First-principles data

- ScYSe₂ (space group R3m, No. 160), (112̄0) facet, 7.6 Å thick film: DFT (LDA) work function Φ 3.49 eV
- Hf2N (space group P-3m1), (10-10) surface, 16.7 Å film: DFT-HSE06 work function Φ 3.54 eV
- Sn₃HgSbAs (space group P2₁/m, No. 11), (100) facet, 8.7 Å thick film: BLYP (remark: doubtful) work function Φ 3.87 eV
- La₃P₂S (space group P3̄m1, No. 164), (112̄0) facet, 10.5 Å thick film: TM work function Φ 2.77 eV
- Mg4AgIn5, (110) film, about 9 Å thick, with Sn for the outermost In: DFT (LDA) work function Φ 4.21 eV
- Cu₂PSe₄ (space group I4̄2m, No. 121), (101) facet, 4.8 Å thick film: MS-B86bl work function Φ 5.32 eV
- SnTa (space group P2₁3, No. 198), (001) facet, 10.8 Å thick film: DFT-r2SCAN work function Φ 4.10 eV
- NiSrSi₂, (112̄0)-oriented slab, ~10 Å thick, indexed on the ordered crystal's axes: DFT-HSE06 work function Φ 3.44 eV